InGaZnO<sub>4</sub> (amorphous, low density, 5.53 g/cm³), O atom (bonded to 1 In, 1 Ga and 1 Zn; 2.81 Å from the defect) at an O vacancy holding one H (charge +1; as H on metal; the missing O was bonded to 2 In and 1 Zn; nearest metals In at 2.1 Å, In at 2.1 Å, Zn at 2.7 Å, Zn at 3.6 Å and Zn at 3.6 Å) | HSE06 on r2SCAN geometries (remark: such values missed their lab check; a learned potential made the glass) | nuclear quadrupole coupling constant C_Q of ¹⁷O 5.57 MHz